{"formula": "LiCaCoH₆", "sg": "F4̄3m", "case": "-2% biaxial strain in the (110) plane", "xc": "r2SCAN meta-GGA", "lowest optical phonon at the zone centre (negative if imaginary) [cm⁻¹]": 162.8, "mean electronic relative permittivity": 4.023, "long-wavelength refractive index (mean over directions)": 2.006}
{"formula": "CuAu-ordered GaAlN2", "sg": "P-4m2", "case": "+3.38% shear strain between [100] and [001]", "xc": "GGA-PBEsol", "lowest optical phonon at the zone centre (negative if imaginary) [cm⁻¹]": 251.4, "mean lattice thermal conductivity at 300 K [W/(m K)]": 130.2, "lattice thermal conductivity across the c axis at 300 K [W/(m K)]": 142.1, "mean lattice thermal conductivity at 300 K with a single isotope of each element [W/(m K)]": 138.6}
{"formula": "Cs₄GaI₅", "sg": "I4", "xc": "r2SCAN meta-GGA", "lowest optical phonon at the zone centre (negative if imaginary) [cm⁻¹]": 17.74, "mean electronic relative permittivity": 2.986, "long-wavelength refractive index (mean over directions)": 1.728, "birefringence (extraordinary less ordinary index)": -0.031}
{"formula": "VPd₂", "sg": "Immm", "case": "-1.6% uniaxial strain along [001]", "xc": "MEAM (force field)", "lowest optical phonon at the zone centre (negative if imaginary) [cm⁻¹]": 134.5}
{"formula": "Y3PdAg2", "sg": "P4/mmm", "case": "at 0.5 GPa", "xc": "r2SCAN meta-GGA", "lowest optical phonon at the zone centre (negative if imaginary) [cm⁻¹]": 58.15}
{"formula": "ScAs₃Se₆", "sg": "R3m", "case": "on the lattice of ScSb3Se6", "xc": "r²SCAN+D3(BJ)", "lowest optical phonon at the zone centre (negative if imaginary) [cm⁻¹]": -95.06}
{"formula": "Pt₃Ag", "sg": "Cmmm", "xc": "HSE06 hybrid DFT", "lowest optical phonon at the zone centre (negative if imaginary) [cm⁻¹]": 86.98}
{"formula": "La3AlO", "sg": "Pm-3m", "case": "+2.25% shear strain between [110] and [001]", "xc": "GGA-PBEsol", "lowest optical phonon at the zone centre (negative if imaginary) [cm⁻¹]": 87.90}
{"formula": "Ca3S2Te", "sg": "P-3m1", "case": "-2.25% biaxial strain in the (0001) plane", "xc": "PET-OMat-S (machine-learned potential)", "lowest optical phonon at the zone centre (negative if imaginary) [cm⁻¹]": 90.93, "mean lattice thermal conductivity at 300 K [W/(m K)]": 5.674, "lattice thermal conductivity across the c axis at 300 K [W/(m K)]": 6.226, "lattice thermal conductivity along the c axis at 300 K [W/(m K)]": 4.569, "mean lattice thermal conductivity at 300 K with a single isotope of each element [W/(m K)]": 5.851}
{"formula": "Y₃NbO₇", "sg": "Cmcm", "xc": "SevenNet-l3i5 (machine-learned potential)", "lowest optical phonon at the zone centre (negative if imaginary) [cm⁻¹]": -104.9}
{"formula": "LaPtI", "sg": "P3̄m1", "case": "+1.5% biaxial strain in the (0001) plane", "xc": "r²SCAN+D3(BJ)", "lowest optical phonon at the zone centre (negative if imaginary) [cm⁻¹]": 41.72}
{"formula": "CsAuC2", "sg": "P42/mmc", "xc": "GGA-PBEsol", "remark": "doubtful: two programs disagree under PBEsol", "lowest optical phonon at the zone centre (negative if imaginary) [cm⁻¹]": 17.28}